Simulation summary

| Formula | System | Method | Remark | Infrared intensity (per cell, field normal to the surface) [km/mol] |
|---|---|---|---|---|
| Si(110) slab with H atoms on the remaining surface sites | band of the twist of SiH2 bonded to C and Si (mixed with the rock of CH3 bonded to Si; bend of SiH bonded to three Si; one mode per cell) at the reacting site after the step SiH3CH3(g) → SiH2CH3* + H* (at two bonded surface atoms (bare Si and bare Si)), 1.3 nm² supercell | PBEsol | not checked against measurements; the product may have lower forms | 0.0 |
| OH-terminated α-Al2O3(0001) with 15.3 bridging OH nm⁻² | band of the O-H stretch of OH bonded to two Al (the higher in wavenumber of 2 such; 2 modes per cell) at the reacting site before the step O-H* + SiH2Cl2 → O-SiH2Cl* + HCl, 1.4 nm² supercell | PBEsol | not checked against measurements | 23 |